{"formula": "diamond cubic Si", "case": "Al–Fe complex (Al_Si–Fe_i), charge 0, spin 3/2, about Cs symmetry, nucleus: Si with 4 Si at 2.36 to 2.42 Å and 1 Fe at 2.72 Å, 2.72 Å from the atom with the most spin, mean of 2 alike", "xc": "hybrid DFT (HSE06)", "remark": "the isotropic part lacks core polarization", "principal ²⁹Si hyperfine value (smallest in size) [MHz]": -5.75, "principal ²⁹Si hyperfine value (middle in size) [MHz]": -6.55, "principal ²⁹Si hyperfine value (largest in size) [MHz]": -9.18}
{"formula": "beta-Si3N4", "case": "Ge dopant on a N site, charge 0, spin 1/2, on the N site with 3 Si at a mean 1.73 Å, about C3h symmetry, nucleus: Si with 4 N at 1.71 to 1.74 Å, 3.98 Å from the atom with the most spin, mean of 6 alike", "xc": "hybrid DFT (HSE06)", "remark": "this charge is never the stable one; the isotropic part lacks core polarization", "principal ²⁹Si hyperfine value (smallest in size) [MHz]": -2.04, "principal ²⁹Si hyperfine value (middle in size) [MHz]": -2.29, "principal ²⁹Si hyperfine value (largest in size) [MHz]": -2.79}